compound, symmetry, case, method, remark, result
hexagonal lanthanum(III) oxide, "P-3m1, no. 164", "Si dopant on a La site complexed with a Sr dopant on a La site, charge 0, C1 but nearly Cs symmetry, local vibrational mode: the highest of 4, mainly a stretch of O-Si", r²SCAN, -, "share of the mode's kinetic energy (on the defect's Si) 0.47; share of the mode's kinetic energy (on an O 1.65 Å from the defect's Si, the higher in share of 2 such) 0.39; share of the mode's kinetic energy (on an O 1.65 Å from the defect's Si, the lower in share of 2 such) 0.08; share of the mode's kinetic energy (on an O 1.66 Å from the defect's Si) 0.04; angle of the motion from the c axis (for the defect's Si) 83 degrees"
wurtzite gallium(III) nitride, -, "N self-interstitial complexed with a N self-interstitial, charge +1, C1 symmetry, local vibrational mode: the 4th highest of 7", r²SCAN, may lie within the host's longitudinal optical band, "share of the mode's kinetic energy (on an N 1.40 Å from the defect's N, the higher in share of 2 such) 0.53; share of the mode's kinetic energy (on an N 1.40 Å from the defect's N, the lower in share of 2 such) 0.17; share of the mode's kinetic energy (on one of the defect's two N) 0.11; share of the mode's kinetic energy (on the other of the defect's two N) 0.07"